Computed values

SmScSi (space group I4/mmm)
functional: r2SCAN meta-GGA
density of states within about 0.2 eV of the Fermi level: 1.571 states/eV per atom
spin polarisation near the Fermi level: 87.18 %
largest spin moment on one atom: 5.680 μB

Cd6HgSe3Te4 (space group Imm2), point defect Sb_Te (site 1 of 4), 1/8 substitution
functional: r2SCAN meta-GGA
remark: doubtful
theoretical widest gap near the Fermi level: 0.530 eV